NaTa<sub>3</sub>N<sub>5</sub> in Cmcm, No. 63; r2SCAN, harmonic; lowest optical phonon at Γ (negative if imaginary) by r2SCAN: -62 cm⁻¹; highest phonon at Γ without the LO shift by r2SCAN: 805 cm⁻¹; lowest phonon among the waves that double the cell (negative if imaginary) by r2SCAN: -96 cm⁻¹; most imaginary phonon (negative, or 0 if there is none) by r2SCAN: -96 cm⁻¹; top of the phonon spectrum by r2SCAN: 848 cm⁻¹
orthorhombic PdSi; r2SCAN, harmonic; lowest optical phonon at Γ (negative if imaginary) by r2SCAN: 87 cm⁻¹; highest phonon at Γ without the LO shift by r2SCAN: 378 cm⁻¹; lowest phonon among the waves that double the cell (negative if imaginary) by r2SCAN: 69 cm⁻¹; most imaginary phonon (negative, or 0 if there is none) by r2SCAN: 0 cm⁻¹; top of the phonon spectrum by r2SCAN: 383 cm⁻¹; mean phonon frequency by r2SCAN: 208 cm⁻¹
AgSbTe in C2/m; r2SCAN+rVV10, harmonic; lowest optical phonon at Γ (negative if imaginary) by r2SCAN: 35 cm⁻¹; highest phonon at Γ without the LO shift by r2SCAN: 179 cm⁻¹; lowest phonon among the waves that double the cell (negative if imaginary) by r2SCAN: 17 cm⁻¹; most imaginary phonon (negative, or 0 if there is none) by r2SCAN: 0 cm⁻¹; top of the phonon spectrum by r2SCAN: 181 cm⁻¹; mean phonon frequency by r2SCAN: 93 cm⁻¹
orthorhombic Bi<sub>2</sub>SiO<sub>5</sub> in Cmc2<sub>1</sub>, No. 36; r2SCAN+rVV10, harmonic; lowest optical phonon at Γ (negative if imaginary) by r2SCAN: 58 cm⁻¹; highest phonon at Γ without the LO shift by r2SCAN: 1042 cm⁻¹; lowest phonon among the waves that double the cell (negative if imaginary) by r2SCAN: 28 cm⁻¹; most imaginary phonon (negative, or 0 if there is none) by r2SCAN: 0 cm⁻¹; top of the phonon spectrum by r2SCAN: 1085 cm⁻¹; mean phonon frequency by r2SCAN: 370 cm⁻¹
La3SbI3 in I4132; r2SCAN, harmonic; lowest optical phonon at Γ (negative if imaginary) by r2SCAN: 31 cm⁻¹; highest phonon at Γ without the LO shift by r2SCAN: 171 cm⁻¹; lowest phonon among the waves that double the cell (negative if imaginary) by r2SCAN: 23 cm⁻¹; most imaginary phonon (negative, or 0 if there is none) by r2SCAN: 0 cm⁻¹; top of the phonon spectrum by r2SCAN: 171 cm⁻¹; mean phonon frequency by r2SCAN: 90 cm⁻¹
Ba<sub>16</sub>Zr<sub>7</sub>VO<sub>32</sub> in P4/mmm, No. 123; harmonic phonons (r2SCAN, with PBEsol+U's Born charges); lowest optical phonon at Γ (negative if imaginary) by r2SCAN: 49 cm⁻¹; highest phonon at Γ without the LO shift by r2SCAN: 791 cm⁻¹; lowest phonon among the waves that double the cell (negative if imaginary) by r2SCAN: 32 cm⁻¹; most imaginary phonon (negative, or 0 if there is none) by r2SCAN: 0 cm⁻¹; top of the phonon spectrum by r2SCAN: 791 cm⁻¹; mean phonon frequency by r2SCAN: 255 cm⁻¹
SrFe31 in Fm-3m; r2SCAN, harmonic; lowest optical phonon at Γ (negative if imaginary) by r2SCAN: 79 cm⁻¹; highest phonon at Γ without the LO shift by r2SCAN: 284 cm⁻¹; lowest phonon among the waves that double the cell (negative if imaginary) by r2SCAN: 54 cm⁻¹; most imaginary phonon (negative, or 0 if there is none) by r2SCAN: 0 cm⁻¹; top of the phonon spectrum by r2SCAN: 287 cm⁻¹; mean phonon frequency by r2SCAN: 195 cm⁻¹
Ba3Ta2O7 in I4/mmm; r2SCAN+rVV10, harmonic; lowest optical phonon at Γ (negative if imaginary) by r2SCAN: 67 cm⁻¹; highest phonon at Γ without the LO shift by r2SCAN: 569 cm⁻¹; lowest phonon among the waves that double the cell (negative if imaginary) by r2SCAN: 31 cm⁻¹; most imaginary phonon (negative, or 0 if there is none) by r2SCAN: 0 cm⁻¹; top of the phonon spectrum by r2SCAN: 714 cm⁻¹; mean phonon frequency by r2SCAN: 287 cm⁻¹
CaHf<sub>4</sub>N<sub>6</sub> in Cmcm, No. 63; r2SCAN, harmonic; lowest optical phonon at Γ (negative if imaginary) by r2SCAN: 40 cm⁻¹; highest phonon at Γ without the LO shift by r2SCAN: 858 cm⁻¹; lowest phonon among the waves that double the cell (negative if imaginary) by r2SCAN: 26 cm⁻¹; most imaginary phonon (negative, or 0 if there is none) by r2SCAN: 0 cm⁻¹; top of the phonon spectrum by r2SCAN: 858 cm⁻¹; mean phonon frequency by r2SCAN: 355 cm⁻¹
half-Heusler TiFeSb; r2SCAN, harmonic; lowest optical phonon at Γ (negative if imaginary) by r2SCAN: 210 cm⁻¹; highest phonon at Γ without the LO shift by r2SCAN: 261 cm⁻¹; lowest phonon among the waves that double the cell (negative if imaginary) by r2SCAN: 103 cm⁻¹; most imaginary phonon (negative, or 0 if there is none) by r2SCAN: 0 cm⁻¹; top of the phonon spectrum by r2SCAN: 261 cm⁻¹; mean phonon frequency by r2SCAN: 184 cm⁻¹
Sc<sub>2</sub>Ti<sub>2</sub>O<sub>7</sub> in Fd-3m, No. 227; r2SCAN, harmonic; lowest optical phonon at Γ (negative if imaginary) by r2SCAN: -122 cm⁻¹; highest phonon at Γ without the LO shift by r2SCAN: 836 cm⁻¹; lowest phonon among the waves that double the cell (negative if imaginary) by r2SCAN: -115 cm⁻¹; most imaginary phonon (negative, or 0 if there is none) by r2SCAN: -122 cm⁻¹; top of the phonon spectrum by r2SCAN: 866 cm⁻¹
Zr<sub>2</sub>ZnN in Cmcm, No. 63; r2SCAN, harmonic; lowest optical phonon at Γ (negative if imaginary) by r2SCAN: 107 cm⁻¹; highest phonon at Γ without the LO shift by r2SCAN: 537 cm⁻¹; lowest phonon among the waves that double the cell (negative if imaginary) by r2SCAN: 31 cm⁻¹; most imaginary phonon (negative, or 0 if there is none) by r2SCAN: 0 cm⁻¹; top of the phonon spectrum by r2SCAN: 581 cm⁻¹; mean phonon frequency by r2SCAN: 246 cm⁻¹
laihunite (Fe<sub>3</sub>Si<sub>2</sub>O<sub>8</sub>); r2SCAN, harmonic; lowest optical phonon at Γ (negative if imaginary) by r2SCAN: 104 cm⁻¹; highest phonon at Γ without the LO shift by r2SCAN: 965 cm⁻¹; lowest phonon among the waves that double the cell (negative if imaginary) by r2SCAN: 62 cm⁻¹; most imaginary phonon (negative, or 0 if there is none) by r2SCAN: 0 cm⁻¹; top of the phonon spectrum by r2SCAN: 968 cm⁻¹; mean phonon frequency by r2SCAN: 431 cm⁻¹
HfTa<sub>2</sub>Te<sub>6</sub> in C2/m, No. 12; r2SCAN+rVV10, harmonic; lowest optical phonon at Γ (negative if imaginary) by r2SCAN: 36 cm⁻¹; highest phonon at Γ without the LO shift by r2SCAN: 206 cm⁻¹; lowest phonon among the waves that double the cell (negative if imaginary) by r2SCAN: 19 cm⁻¹; most imaginary phonon (negative, or 0 if there is none) by r2SCAN: 0 cm⁻¹; top of the phonon spectrum by r2SCAN: 211 cm⁻¹; mean phonon frequency by r2SCAN: 113 cm⁻¹
CaNiRuGe<sub>2</sub> in I-4m2, No. 119; r2SCAN, harmonic; lowest optical phonon at Γ (negative if imaginary) by r2SCAN: 145 cm⁻¹; highest phonon at Γ without the LO shift by r2SCAN: 290 cm⁻¹; lowest phonon among the waves that double the cell (negative if imaginary) by r2SCAN: 74 cm⁻¹; most imaginary phonon (negative, or 0 if there is none) by r2SCAN: 0 cm⁻¹; top of the phonon spectrum by r2SCAN: 290 cm⁻¹; mean phonon frequency by r2SCAN: 185 cm⁻¹
Cs3ErTe3 in C2/m; r2SCAN, harmonic; lowest optical phonon at Γ (negative if imaginary) by r2SCAN: 22 cm⁻¹; highest phonon at Γ without the LO shift by r2SCAN: 171 cm⁻¹; lowest phonon among the waves that double the cell (negative if imaginary) by r2SCAN: 9 cm⁻¹; most imaginary phonon (negative, or 0 if there is none) by r2SCAN: 0 cm⁻¹; top of the phonon spectrum by r2SCAN: 180 cm⁻¹; mean phonon frequency by r2SCAN: 67 cm⁻¹